We ran HSE06 on r²SCAN geometries on an O atom (bonded to 2 In and 1 Ga; 2.68 Å from the defect) at interstitial H (charge -1; as a hydroxyl; nearest metals Ga at 2.5 Å, In at 2.7 Å, Zn at 3.0 Å, In at 3.4 Å and In at 3.5 Å) in a-InGaZnO₄ obtained at a quenching rate of 270 K ps⁻¹ (remark: such values missed their lab check; a learned potential made the glass; it may ionize in a larger cell; metals trap two of the electrons, and in HSE06 such forms are almost never as stable as charge +1) and found that its quadrupole coupling C_Q of ¹⁷O is 5.33 MHz.